DFT results

amorphous HfO2 with 6.7 OH per 100 Å² of surface, reaction O-H* + ZrCp(NMe2)3 → O-Zr(C5H5)(NMe2)2* + HNMe2 (ZrCp(NMe2)3 = (cyclopentadienyl)tris(dimethylamido)zirconium) at a full inhibitor layer of (dimethylamino)trimethylsilane (bound by SiMe3(NMe2) + H* → SiC3H9* + C2H7N; 2.5 per nm²), simulation cell cross-section 1.19 nm² by r2SCAN+rVV10 (remark: a surface atom is drawn up, over an unknown barrier; an unconfirmed saddle; one patch of a glass that a learned potential made) => q_Bader of the reacting O atom at the transition state -1.33 e, q_Bader of the reacting H atom at the transition state 0.58 e, q_Bader of the reacting Zr atom at the transition state 2.36 e, q_Bader of the reacting N atom at the transition state -1.23 e